Computed values

We ran HSE on the (100) surface of MgLa2Y (space group C2/m) (13.1 Å film) and found that its computed electronic band gap is 0.0 eV.